Calculated properties

Task: estimate the GW (G₀W₀@PBE) result for InF3 (R-3c).
Answer: calculated energy band gap 7.45 eV
Experimentally, it has a band gap of 8.2 eV.